Calculated properties

As1 Cu1 Mn1 O4 (Cmcm, No. 63)
functional: r²SCAN+U
largest site-resolved magnetic moment: 4.25 μB
magnetization: 0.00 T
energy by which FM order is favored over the best competing order: -12 meV per magnetic atom